r²SCAN+SOC gives substitutional Pb on the Ti site (PbTi) (site 3 of 3) in Hf2Ti5N7 [R-3m] (6.67% Pb) an electronic DOS in a window of about ±0.4 eV centered on the Fermi energy of 0.375 states/eV per atom.
HSE06 hybrid DFT gives substitutional Au on the Nb site (AuNb) in fergusonite lanthanum niobate [C2/c] (1 in 4) (remark: doubtful: the cells may differ in a second way, such as a distortion that only some of them made, so their differences needn't come from the stated change) a ΔE_sub of 12.95 eV.